Compound, Symmetry, Functional, Remark, "Energy of mixing ΔE_mix (reference states: Zr2PS2 and Zr2PSe2, both in space group R-3m) [meV atom⁻¹]"
Zr4P2SeS3, "Pm, #6", LDA, doubtful: it includes the strain energy of another functional's geometry, 0.683
Zr2PSeS, "P2/m, #10", PET-OMat-S (machine-learned potential), doubtful: it includes the strain energy of another functional's geometry, 0.071
Zr4P2Se3S, "Pm, #6", HSE03+SOC, doubtful: it includes the strain energy of another functional's geometry, 0.456